Formula & Symmetry & Case & Functional & Remark & Work function φ [eV] \\
\hline
(001) Zr₂O surface & No. 136 & thickness t = 6.5 Å & r²SCAN+D3(BJ)-ATM & - & 3.2 \\
PdAgZn2 & P4/mmm & (110) surface, 8.0 Å film & v2-sregTM & - & 4.5 \\
(110) Zr₂FeIn surface & No. 123 & thickness t = 4.4 Å & PBEsol & - & 4.0 \\
In₂CoNiSb₂ & - & (11-20) surface slab, ~9 Å thick ({110} of the parent cubic lattice), outermost Co replaced by Au & optPBE-vdW & doubtful & 4.4 \\
CaLa & - & (110) surface slab, ~10 Å thick ({100} of the parent cubic lattice) & optB88-vdW & - & 1.9 \\
HfTaNb & I4mm & (100) surface, 8.4 Å film & HISS & - & 3.3 \\
(0001) Li₂ZnSi surface & No. 194 & thickness t = 8.1 Å & HSE06 & - & 2.3 \\
Y₂Sb & - & (001) surface slab, roughly 8 Å in thickness, outermost Y sites occupied by Lu & LDA+U & - & 3.1 \\
(100) TiW₂NbO₈ surface & No. 35 & thickness t = 10.1 Å & PBEsol & - & 4.0 \\
(010) Ti₂VSi₂Ge surface & No. 65 & thickness t = 8.6 Å & r²SCAN+rVV10 & - & 3.9 \\
(110) TaMoNiAl surface & No. 216 & thickness t = 10.8 Å & PBEsol & - & 4.5 \\
(100) UMn₄P₂ surface & No. 136 & thickness t = 10.4 Å & PBEsol & doubtful: the cells may be in different spin or electronic states, so their differences needn't come from the stated change & 4.6 \\
Hf2ZrIrAu2Al3 & Amm2 & (010) surface, 5.8 Å film & HSE06 & - & 3.5 \\
(110) Zr₂MoAu surface & No. 123 & thickness t = 7.2 Å & HSE03+SOC & - & 4.1 \\
(101) IrPtSn₄ surface & No. 123 & thickness t = 7.4 Å & BLYP & - & 3.7 \\
(110) W₄Cr₅ surface & No. 139 & thickness t = 12.6 Å & HISS & - & 5.2 \\
(110) Au₃Cu₂ surface & No. 139 & thickness t = 8.0 Å & WC & - & 4.8 \\
(010) TaW₂Mo surface & No. 44 & thickness t = 9.0 Å & r²SCAN+SOC & - & 4.8 \\
(10-10) SrAu₂AgAl₂ surface & No. 164 & thickness t = 11.5 Å & PBEsol & - & 4.3 \\
(110) Ni₄AgAl₅ surface & No. 123 & thickness t = 4.1 Å & HSE03 & - & 4.7 \\
HfTiMoNi & P4mm & (110) surface, 11.2 Å film & r2SCAN & - & 4.2 \\
(10-11) La₄ZnAl₂ surface & No. 166 & thickness t = 13.4 Å & r2SCAN & - & 3.0 \\
AmCl3 & P63/m & (0001) surface, 8.2 Å film & PBEsol & doubtful & 6.1 \\
BaAuIn3 & I4mm & (100) surface, 7.1 Å film & PBEsol & - & 3.6 \\